Computed values

Calculations on Cs2SrH4 (space group I4/mmm) with DD-RSH-CAM with spin-orbit coupling yield a calculated difference between the lowest direct and fundamental band gaps (E$_{dir}$ − E$_g$) in DD-RSH-CAM of 0.00 eV.
Calculations on monoclinic Ga$_2$S$_3$ (space group Cc) with DD-RSH-CAM with spin-orbit coupling yield a calculated difference between the lowest direct and fundamental band gaps (E$_{dir}$ − E$_g$) in DD-RSH-CAM of 0.00 eV.
Calculations on cotunnite (PbCl$_2$) with DD-RSH-CAM with spin-orbit coupling yield a calculated difference between the lowest direct and fundamental band gaps (E$_{dir}$ − E$_g$) in DD-RSH-CAM of 0.18 eV.
With DD-RSH-CAM with spin-orbit coupling, we obtain for Hg$_3$SbS$_4$Cl (space group P6$_3$mc) a calculated difference between the lowest direct and fundamental band gaps (E$_{dir}$ − E$_g$) in DD-RSH-CAM of 0.33 eV.
Calculations on Al$_2$Mg$_2$Se$_5$ (space group P$\bar{3}$m1) with DD-RSH-CAM with spin-orbit coupling yield a calculated difference between the lowest direct and fundamental band gaps (E$_{dir}$ − E$_g$) in DD-RSH-CAM of 0.00 eV.
Calculations on Pb$_2$SrF$_6$ (space group Immm) with DD-RSH-CAM with spin-orbit coupling yield a calculated difference between the lowest direct and fundamental band gaps (E$_{dir}$ − E$_g$) in DD-RSH-CAM of 0.47 eV.
Calculations on KCdAs (space group P4/nmm) with DD-RSH-CAM with spin-orbit coupling yield a calculated difference between the lowest direct and fundamental band gaps (E$_{dir}$ − E$_g$) in DD-RSH-CAM of 0.02 eV.
Calculations on brucite MgO$_2$H$_2$ with DD-RSH-CAM yield a calculated difference between the lowest direct and fundamental band gaps (E$_{dir}$ − E$_g$) in DD-RSH-CAM of 0.00 eV.